Calculated properties

the nickel iridium tantalum telluride NiIrTaTe₂ (space group #62) was studied in r2SCAN+rVV10, where its magnetic moment per atom equals 0.00 Bohr magnetons per atom.